{"formula": "OH-terminated amorphous SiO2 (4.1 OH nm⁻²)", "case": "reaction O-H* + Ru(acac)2(CO)2 → O-Ru(acac)(CO)2* + Hacac (Ru(acac)2(CO)2 = bis(acetylacetonato)dicarbonylruthenium) at a full inhibitor layer of bis(dimethylamino)dimethylsilane (bound by SiMe2(NMe2)2 + H* → SiC4H12N* + C2H7N; 2.1 per nm²), A = 1.45 nm², P = 10 Pa", "xc": "transition-state theory on optB88-vdW//r2SCAN+rVV10", "remark": "not checked against measurements; a structure isn't fully relaxed; from a constrained structure, not a true saddle; one patch of a glass that a learned potential made; the slab has a lower form; the top may be a constrained point on the way into the layer; with estimated vibrations", "log10 of the rate constant from the adsorbed state in s⁻¹ at 250 °C": -11.8}